Calculations on the Ta_{Hf}-Si_{Hf} complex in HfZrO4 (space group Pc, No. 7) (polar orthorhombic phase, Hf and Zr in alternate (001) planes, charge 0, spin 1/2, about C1 symmetry, nucleus: Ta with 7 O at 1.95 to 2.39 Å, part of the defect and with the most spin) with DD-PBE0 on HSE06 geometries (remark: transition-metal guests' couplings missed their lab check; this charge is never the stable one; the orbital term is left out, and may be large; the isotropic part lacks core polarization) yield an axial ¹⁸¹Ta hyperfine coupling b (A∥ = a + 2b) of -73.6 MHz.